First-principles data

Formula, System, Method, Surface distortion energy [eV], Adsorbate distortion energy [eV], "Interaction energy (E_int) of the distorted fragments, adsorbate and surface [eV]", Nonlocal correlation contribution to the adsorption energy (dispersion) [eV], Change in zero-point energy upon adsorption [eV], Highest-frequency harmonic mode of the adsorbate [cm-1]
MeOH adsorbed on β-Si3N4(0001) with 6.0 Si-H and 6.0 NH per nm², "molecular adsorption, coverage 0.67 nm⁻²", r2SCAN+rVV10, 0.17, 0.00, -0.67, -0.17, 0.05, 3540